First-principles data

When manganese on the Al sublattice at the Σ3 (112)[1$\bar{1}$0] symmetric tilt grain boundary in NiAl with the CsCl structure (solute coverage of 4.98 nm⁻²) is calculated with r2SCAN, the shortest manganese-nickel distance is 2.46 Å, the shortest manganese-aluminum distance is 2.55 Å, the Bader charge on the manganese solute is 0.42 e, the extra boundary-normal displacement of the grains compared with the clean boundary (positive = expansion) is 0.01 Å and the m_Mn, magnetic moment of the Mn solute is 3.60 Bohr magnetons.